Computed values

Crystal & Symmetry & System & experiment & Functional & Remark & Result \\
\hline
monoclinic phosphorus(III) oxide (P$_{4}$O$_{6}$) & P2$_{1}$/m & (011) facet & - & r2SCAN+rVV10 & - & ionization energy 6.91 eV \\
trigonal LaAlN$_{2}$ & P3$_{1}$21 & - & - & r2SCAN & - & calculated band-gap energy 2.91 eV \\
trigonal MgZn$_{2}$Cl$_{6}$ & P-31m & - & - & r2SCAN+rVV10 & - & formation energy from the elements -1.68 eV per atom \\
tetragonal Hg$_{6}$Ga$_{2}$Se$_{9}$ & P-4n2 & (111) facet & - & r2SCAN & perhaps lowered by a distortion & specific surface energy 0.25 J m⁻² \\
ThMnNi4 & Cmmm & - & - & r2SCAN & - & V/N 14.5 Å³ per atom \\
ZrNbGa4 & C2/m & (11-1) surface, sites: 2 & - & RPA, on RPBE's structures & - & RPA adsorption energy of CO -1.31 eV \\
K2Ir2Pt2GaAs3 & C2 & - & - & r2SCAN & - & V/N 21.9 Å³ per atom \\
hexagonal LaNb$_{3}$O$_{9}$ & P6$_{3}$/m & - & LaNb3O9 (perovskite): band gap = 3.22 eV & G₀W₀@r2SCAN & - & calculated G0W0 band gap 6.08 eV \\